formula  space group  system  method  computed E_gap [eV]
monoclinic Cd2Ge2P3As  C2  -  DSH  1.27
monoclinic Al4GaIn3Sb3As5  Pm  -  evGW0@r²SCAN  1.05
tetragonal intermetallic Hf2Au3  I4/mmm  (110) face, film thickness 7.3 Å  HSE06  0.00
monoclinic CuP3O8  C2/m  -  N12  3.05
monoclinic intermetallic Y3Au4Ga2  C2/m  (110) face, film thickness 8.2 Å  HSE06  0.00
rhombohedral In4CdP4Se  R3m  (11-20) face, film thickness 4.2 Å  HSE06  2.51
tetragonal intermetallic ScZr4In5  P4/mmm  (101) face, film thickness 9.3 Å  r2SCAN  0.00
tetragonal intermetallic CrPt4  I4/m  -  HSE06  0.00